According to r2SCAN molecular dynamics, the recoil ejection of SiHCl2 from the surface of Si(111):H (1 H per top Si) + 5.2 HCl/nm² (T = 0 K, supercell area 1.15 nm², outward normal recoil of the whole SiHCl2 species, with its Si atom 2.82 Å deeper than the topmost atom and 1 Si–Si bond to the surface) (remark: not checked against measurements) has an outward translational energy of desorbed SiHCl2 (estimated, 4.954 eV recoil) of 0.07 eV, an outward translational energy of desorbed SiHCl2 (estimated, 5.226 eV recoil) of 0.24 eV and an outward translational energy of desorbed SiHCl2 (estimated, 5.513 eV recoil) of 0.54 eV.